With harmonic transition-state theory on optB88-vdW//rev-vdW-DF2, we obtain for *CF$_4$ → *CF$_3$ + *F over Ir(100) (remark: the same calculation in rev-vdW-DF2 missed its lab check on barriers) a log10(k$_f$/s⁻¹) at 200 °C of -6.1, a log10(k$_f$/s⁻¹) at 300 °C of -2.7, a log10(k$_f$/s⁻¹) at 400 °C of -0.3, a log10(k$_{rev}$/s⁻¹) at 300 °C, per site at unit coverages of -6.7 and a base-10 logarithm of the reactive sticking coefficient at 300 °C of -15.6.
Calculations on the reaction In-O + HCl → In-Cl + H-O of one molecule with one In-O bond in amorphous InGaZnO4 (at one 2.09 Å bond picked as typical, with the attacked In bonded to 5 O, and the leaving O to 1 Ga, 1 Zn and 1 In at angles of 102° and 137° to the bond) with PBE0-D3(BJ) on r²SCAN+rVV10 geometries (remark: a learned potential made the glass) yield a calculated zone-center band gap of the bare supercell before adding the molecule of 3.42 eV.
Calculations on a cluster of 2 Sb atoms on α-cristobalite SiO$_2$(101) terminated by 2.4 OSi(CH3)3 and 2.4 OH groups per square nanometer (lowest-lying isomer found, unreacted with the support) with r²SCAN+rVV10 (remark: this method missed its lab check; may include a change of the surface itself; an atom lies within the surface) yield an average energy per atom needed to remove all atoms of the cluster from the surface to vacuum as free atoms of 1.58 eV.
Calculations on an Al atom (bonded to 2 C and Cl, and to F of the surface) of intact adsorbed AlMe2Cl on surface-fluorinated ($\bar{1}$11)-oriented monoclinic HfO$_2$ (fluorine areal density 18.3 nm⁻²) (θ = 0.76 nm⁻²) with PBEsol ΔSCF on r²SCAN+rVV10 geometries (remark: its lab check passed, but had no case like this; the surface is metastable, as it has a lower form; its calibration, in a metal, may not carry over; a bond of the surface opens) yield an Al 2p3/2 binding energy (referenced to the vacuum level of the adsorbate-free surface, calibrated to one measured line) of 79.56 eV.
Calculations on a C atom (bonded to 3 H and Si; one of 3 alike) of intact adsorbed SiMe3(OMe) on bare cubic TaN(100), distorted (coverage 0.65 per nm²) with r²SCAN ΔSCF on r²SCAN+rVV10 geometries (remark: its lab check passed, but had no case like this; the thin slab distorts; the surface is metastable, as it has a lower form; the slab is probably too thin, so it may be 0.4 eV off; at best metastable, as a reacted form is lower; a charge-transfer final state, so the main line may lie higher) yield a C 1s binding energy (referenced to the Fermi level, calibrated to one measured line) of 286.17 eV.
Calculations on the $\mathrm{Ca_{Al}}$-$\mathrm{V_{N}}$ complex in wurtzite AlN (charge +1, spin 1/2, about Cs symmetry, nucleus: Ca with 4 N at 2.19 to 2.87 Å, part of the defect, 3.11 Å from the atom with the most spin) with HSE06 (remark: the isotropic part lacks core polarization) yield an isotropic ⁴³Ca hyperfine coupling a of -53.5 MHz and an anisotropic ⁴³Ca hyperfine constant b (A∥ = a + 2b) of -6.85 MHz.
With GGA-PBEsol, we obtain for the band of the torsion of CH3 bonded to Al (one mode per cell) at the reacting site after the step O-SiMe3* + Al2Me6 → O-Al2Me5* + SiMe4 (earlier: SiMe3(NMe2) binds at O-H and loses NMe2 as HNMe2) on hydroxyl-terminated α-Al$_2$O$_3$(0001) (15.3 μ-OH/nm²) (in-plane cell area of 1.4 nm²) (remark: not checked against measurements; the product may have lower forms; less sure, as it couples to atoms that were held; rough, from few k-points) a per-cell infrared absorption intensity summed over x and y in the surface plane of 3.7 km/mol.
With r²SCAN+rVV10//rev-vdW-DF2, we obtain for the reaction Ru(CH2CHCH2)2(cod)* → Ru(CH2CHCH2)(cod)* + CH2CHCH2* on Ru(0001) precovered with 7.5 O per nm² (1.59 nm² cell, cod: 1,5-cyclooctadiene) (remark: the same calculation in rev-vdW-DF2 missed its lab check on clean surfaces' barriers; any barrier to entering the layer is left out; the saddle is mainly another motion than the bond's breaking) an E$_{TS}$ relative to the gas-phase reactant of -0.49 eV.
Calculations on an ordered monolayer of the silanetriol C10H7F17O3Si (O-H* + R-Si(OH)3 → O-Si(OH)2R* + H2O, R = 1H,1H,2H,2H-perfluorodecyl) on Si(111), with one OH on each top Si atom (Γ = 2.23 molecules nm⁻², 2/cell) with r²SCAN+rVV10 on rev-vdW-DF2 geometries (remark: this kind of calculation missed its lab check; such changes were mostly too negative; the silanes aren't cross-linked) yield a change in work function after coating, taken as the vacuum-level step with band bending neglected of 0.58 eV.
With RPBE//r²SCAN+rVV10, we obtain for the reaction H2O(g) → OH* + H* (dissociative adsorption) at two atoms of one trimer (bare As and bare As) on clean GaAs(111)B-(2×2) surface (A = 1.66 nm² per surface cell) (remark: r2SCAN+rVV10 missed its lab check on barriers; other bonds change too) a ΔE‡_rev of 0.44 eV.
Calculations on the protolytic elimination of HCl from MoH$_3$Cl + H$_2$ to form MoH$_4$ in the gas phase with transition-state theory with Eckart tunneling on CCSD(T)//ωB97X-D3(BJ) (remark: the same calculation in ωB97M-V missed its lab check on rates; its basis overbinds saddles with such heavy atoms, so the barrier is probably too low) yield a decadic logarithm of the reaction rate constant in cm³ per molecule per second at 100 °C in the high-pressure limit of -30.0, a decadic logarithm of the reaction rate constant in cm³ per molecule per second at 200 °C in the high-pressure limit of -25.6, a decadic logarithm of the reaction rate constant in cm³ per molecule per second at 300 °C in the high-pressure limit of -22.8 and a decadic logarithm of the reaction rate constant in cm³ per molecule per second at 400 °C in the high-pressure limit of -20.9.
Calculations on an extra Ga atom in amorphous Mo2C (relaxed from the largest voids, mean over sites) with RPBE on r²SCAN geometries (remark: the same calculation in r2SCAN missed its lab check; a learned potential made the glass; single hops understate the barrier to diffusion) yield a lowest single-hop migration barrier of 1.40 eV and a transition-state solution energy for the easiest hop, relative to bulk gallium of 2.68 eV.
With r²SCAN on r²SCAN+rVV10 geometries, we obtain for intact adsorbed GaEt3 on clean β-Si$_3$N$_4$(0001) surface (θ = 0.67 nm⁻²) (remark: the surface is metastable, as it has a lower form; partly dissociated, with a bond stretched by over 18%; at best metastable, as a reacted form is lower) a ΔE$_{vac}$ relative to the adsorbate-free surface of -1.14 eV.
With r²SCAN on HSE06 geometries, we obtain for the $\mathrm{B_{Mg}}$-$\mathrm{Sc_{Mg}}$ complex in B1 MgO (charge -1, spin 1/2, about Cs symmetry, nucleus: Mg with 6 O at 2.01 to 2.40 Å and 1 B at 2.33 Å, 2.33 Å from the atom with the most spin, mean of 2 alike) (remark: the isotropic part lacks core polarization) an A$_{iso}$(²⁵Mg) of -4.73 MHz and a b(²⁵Mg) = (A∥ − a)/2 of -0.67 MHz.
Calculations on an O atom (bonded to C, and to Zn of the surface) of intact adsorbed HCOOH on clean wz-ZnO(10$\bar{1}$0) surface (θ = 0.75 nm⁻²) with HSE06 ΔSCF on r²SCAN+rVV10 geometries (remark: not checked against measurements; at best metastable, as a reacted form is lower) yield an O 1s XPS chemical shift referenced to the O atom bonded to C in the free HCOOH molecule of -2.88 eV.
Calculations on a C dangling bond (backed by three Si) near the interface of SiO2 on the polar faces of 4H-SiC (0.8 Å into the 4H-SiC from interface 2, the C face, (000-1), of 4H-SiC against SiO2, total charge 0, reaction: C-H + HCl → C-Cl + H2) with RPBE (remark: one path at one site in one model; an end point may not be fully relaxed; the products have a lower arrangement; not checked against measurements) yield an energy of the transition state relative to the final state of 1.43 eV.
With rev-vdW-DF2, we obtain for substitutional Mo at the Ni site 4.3 Å below the Al-terminated NiAl(100) surface (remark: this method missed its lab check on pure metals; the clean slab may be magnetic) a Mo-for-Ni substitutional energy E$_{subst}$ (reference states: pure solid Mo, pure ferromagnetic solid Ni) of 1.91 eV.
Calculations on a Ga atom (with a share of the trapped electrons; neighbours O at 1.86, 1.87 and 1.97 Å; nearest metal Ga at 2.39 Å; 2.34 Å from the defect) at interstitial H (charge -1; as a hydroxyl; nearest metals Ga at 2.3 Å, Zn at 2.5 Å, In at 2.6 Å, Ga at 3.1 Å and In at 3.1 Å) in a-InGaZnO (In:Ga:Zn = 2:3:1) with LAK on r²SCAN geometries (remark: such values missed their lab check; a learned potential made the glass; metals trap two of the electrons, and in HSE06 such forms are almost never as stable as charge +1; includes a lasting rearrangement of the glass) yield a C_Q (e²qQ/h) of ⁷¹Ga of -27.3 MHz and a quadrupole asymmetry parameter η of 0.83.
Calculations on the $\mathrm{Be_{i}}$ defect in NbB$_2$ in P6/mmm, No. 191 with r²SCAN (remark: not checked against measurements; the ideal crystal is unstable in this method; it pushes an atom of B off its site) yield a dissolution energy of Be, referenced to bulk Be of 5.02 eV.
Calculations on Ta(CH$_3$)$_3$Cl$_2$* + H* → Ta(CH$_3$)$_2$Cl$_2$* + CH$_4$* at the Al-terminated (110) facet of Al$_3$Ta with 17.2 H per nm² already preadsorbed (in-plane cell area 1.4 nm²) with r²SCAN+rVV10//rev-vdW-DF2 (remark: the same calculation in rev-vdW-DF2 missed its lab check on clean surfaces' barriers; the barrier may be too high, as the path starts above the reactants' lowest state; the surface itself rearranges; the layer rearranges into a higher form than its reference, and a lower one may exist; the search may have missed a lower arrangement of the layer; may include a further rebuilding of the surface; the clean surface was searched harder than the layer; it binds differently on the clean surface) yield a ΔE$_{TS}$ relative to the clean surface (gas-phase reference for both) of 2.40 eV.
With DD-RSH-CAM, we obtain for the $\mathrm{Si_{i}}$ defect in ordered Mg$_{0.5}$Zn$_{0.5}$Se in P$\bar{4}$m2, No. 115 (alloy with an ordered atomic arrangement) (remark: a lower state may be missing; a further charge may be stable; this method missed its lab check) a lowest charge state that is stable of -2 e.
With harmonic transition-state theory on r²SCAN+rVV10//rev-vdW-DF2, we obtain for the reaction HfH(NH)Cl* → Hf(NH)Cl* + H* on Hf/N-terminated HfN(100) (remark: the same calculation in rev-vdW-DF2 missed its lab check on barriers) a log10(k$_f$/s⁻¹) at 200 °C of 4.1, a log10(k$_f$/s⁻¹) at 300 °C of 5.7, a log10(k$_f$/s⁻¹) at 400 °C of 6.9 and a log10(k$_{rev}$/s⁻¹) at 300 °C, per site at unit coverages of 8.5.
Calculations on a polar Pca2_1 Hf$_{0.5}$Zr$_{0.5}$O$_2$(001) slab between two RuAl(110) electrodes held at the same potential (8 cation planes thick, ordered alloy, CsCl-type RuAl strained to fit the film, abrupt single-domain model, polarization counted from cubic fluorite, with 1/2 O added and 1/2 H added for each outermost cation at its top interface, polarized away from the top interface) with r²SCAN+rVV10 (remark: not checked against measurements; includes any change in the interface's reconstruction) yield an interface hydroxylation energy vs. O$_2$ and H$_2$ at 0 K, without corrections of -4.24 eV per OH added.
With PBEsol on r²SCAN+rVV10 geometries, we obtain for a free-standing (101) film of 4 cation layers cut from anatase (I41/amd) TiO2 (2×1 cell, with 1 × (O replaced by 2 Cl) on each face per 39 Å² cell) (remark: not checked against measurements) a surface energy (mean of both faces, relative to the crystal and free HCl and H2O at 0 K) of 0.27 J m⁻², a substitution energy per O replaced with 2 Cl, relative to the clean slab, with HCl as reactant and H$_2$O as by-product (negative if exothermic) of -0.756 eV and an unsigned vacuum potential jump ΔV$_{vac}$ between opposite faces of 0.00 eV.
Calculations on single Hf atom on freestanding 1H-MoTe$_2$ monolayer with one Te vacancy in the top Te layer (adsorption site on approach from below) with r²SCAN+rVV10 yield a Bader charge on the Hf atom of 1.30 e, a Hirshfeld spin population of Hf, N↑ − N↓ of 0.00 μ_B, a total magnetisation of 0.0 μ_B, a shortest Hf–Mo distance d$_{min}$ of 2.73 Å and a shortest Hf–Te distance d$_{min}$ of 2.98 Å.
Calculations on the $\mathrm{Pd_{Al}}$ defect in ordered AlSb$_{0.125}$As$_{0.875}$ in F$\bar{4}$3m, No. 216 (ordered alloy, 16e site, 3 As + 1 Sb neighbours at a mean 2.49 Å) with DD-RSH-CAM (remark: less sure for a partly filled d or f shell; a charge may not be stable; a lower state may be missing) yield a trap level E$_t$ − E$_v$ (−/2−) of 1.61 eV and a trap depth E$_c$ − E$_t$ (−/2−) of 0.17 eV.
With LAK on r²SCAN geometries, we obtain for an O atom (bonded to 1 In, 1 Ga and 2 Zn at 1.91 to 2.21 Å) in a-InGaZnO (In:Ga:Zn = 2:1:3) (non-defective cell, melt-quench realization 3) (remark: such values missed their lab check; a learned potential made the glass) a ¹⁷O quadrupole coupling C_Q (eQV_zz/h) of 4.65 MHz.
Calculations on a shorted FeCAP made of (001)-oriented Pca21 Hf$_{0.5}$Zr$_{0.5}$O$_2$ and (111)-oriented, titanium-terminated TiN electrodes (8 cation planes thick, ordered alloy, rock-salt TiN strained to fit the film, abrupt single-domain model, polarization counted from cubic fluorite, with 1/2 O removed and 1/2 F added for each outermost cation at its top interface, polarized toward the top interface) with r²SCAN+rVV10 (remark: not checked against measurements; the reference film became distorted at an interface) yield a shift in the top-electrode electron injection barrier, referenced to the stoichiometric interface of 0.38 eV.
With r²SCAN on r²SCAN+rVV10 geometries, we obtain for the reaction B-C + CH3OH → B-OCH3 + H-C of one molecule with one B-C bond in amorphous SiBCN with 8% H (modelled as Si28B24N54C8H10) (at one 1.6 Å bond picked as typical, with the attacked B bonded to 2 N and 1 C, and the leaving C to 4 B at angles of 108°, 118° and 119° to the bond) (remark: not checked against measurements; the glass is a bond-switching model; this glass's gap and easiest reactions may be those of defects) an energy of the pre-reaction complex relative to the gas-phase molecule and the bare glass of -0.46 eV.
Calculations on an O atom (neighbours Ga at 1.86 Å (which has 4 O), In at 2.19 Å (6 O), In at 2.36 Å (6 O), In at 2.54 Å (6 O)) in a-InGaZnO (In:Ga:Zn = 3:2:1) (undefected host, quenched structure no. 8, broadening width 1 eV, energies corrected to reproduce the experimental peak in ZnO) with LAK with a full core hole on r²SCAN geometries (remark: such values missed their lab check; a learned potential made the glass) yield an O K-edge absorption threshold (taken at a cross-section of 0.25 Mb) of 531.72 eV, a center of gravity of the O K-edge absorption from 528 to 548 eV of 538.17 eV, a X-ray absorption peak energy E$_p$ (O K edge, 1st of 3 peaks) of 533.9 eV, an O K-edge XAS peak position (peak 2 of 3) of 536.5 eV and a hν at O K-edge XAS peak 3 of 3 of 544.8 eV.
With optB86b-vdW on r²SCAN geometries, we obtain for vacancy-mediated molybdenum diffusion in HfB$_2$ in P6/mmm, No. 191 (substitutional on the Hf site, paired with V_Hf) (remark: not checked against measurements; a lower path may be missing; activation energies built on it missed their lab check) a barrier to migration parallel to the (001) plane of 6.62 eV and a maximum saddle-point energy of the dopant-moving jumps, with the lowest dopant–vacancy pair as zero of 6.62 eV.
With r²SCAN-D4//ωB97X-D3(BJ), we obtain for the protolytic elimination of HCl from Ru(OH)$_2$Cl$_2$ + H$_2$O to form Ru(OH)$_3$Cl in the gas phase (remark: the same calculation in ωB97M-V missed its lab check on activation energies; the saddle lies below the separated products) a H(TS) − H(separated reactants) at 298 K on the singlet (S = 0) surface of -23.0 kJ mol⁻¹.